Cu<sub>6</sub>AsN [Fm-3m]; DFT-PBEsol (remark: doubtful: the cell and its end members may not have kept one structure); ΔE<sub>mix</sub> vs. Pm-3m Cu<sub>3</sub>N and Pm-3m Cu<sub>3</sub>As: 12.37 meV per atom